Calculated properties

We ran TASK on r²SCAN+rVV10 geometries on a shorted KNbO₃-based FeCAP (P4mm phase, (001) orientation) with Au(001) electrodes (17 cation planes thick, ending in NbO2, fcc Au strained to fit the film, abrupt single-domain model) (remark: the same calculation in HSE06 missed its lab check; sensitive to the k-mesh; carriers spilled into the film in r2SCAN+rVV10, so barriers and fields reflect a pinned band edge, not the interface) and found that its EC − EF at the interface that the polarisation points away from is -0.27 eV, its Φn (P pointing toward the interface) is -0.32 eV, its hole barrier height for polarization directed away from the interface is 2.70 eV and its hole Schottky barrier height with polarization pointing toward the interface is 2.75 eV.